Simulation summary

Q: What does MN12-L give for TiNi5 [Cmmm]?
A: The calculated band gap is 0.00 eV.

Task: estimate the HSE result for BaHgS2 [R-3m].
Answer: lattice constant a 4.901 Å, lattice constant c 22.59 Å, density 4.262 g/cm³ and mean distance to the nearest neighbour 2.527 Å
Experimentally, BaHgS2 (Pmc21) has a density of 5.92 g/cm³ (measured density).

Q: What does r²SCAN give for InGa2Al [R-3m]?
A: The energy of formation is 0.14 eV/atom.

Q: What does PBEsol+D3 give for MgCdSSe [R3m] (-2.25% biaxial strain in the (0001) plane)?
A: The volume is 24.0 Å³/atom.